formula, system, functional, remark, Fermi-level-independent charge state in the band gap of amorphous Si3N4 [e]
Si dangling bond (backed by two N and one O) with B in place of the Si near the interface of SiO2 on Si3N4, 0.7 angstroms inside the Si3N4 (amorphous) from interface 2, HISS, one site in one model; shallow levels aren't counted, 0.00